Calculated properties

GAM run on BaSrCdCl6 (space group Imm2, no. 44) (remark: doubtful: it includes the strain energy of another functional's geometry) finished: formation energy = -1.9 eV/atom
BEEF-vdW run on RbY2TlS4 (space group P-6m2) finished: formation energy = -1.8 eV/atom
HSE06 run on IrRu (space group R-3m) (remark: doubtful: it includes the strain energy of another functional's geometry) finished: formation energy = 0.0 eV/atom
HSE06 run on CaLaPb6 (space group Fm-3m) (remark: doubtful: it includes the strain energy of another functional's geometry) finished: formation energy = -0.4 eV/atom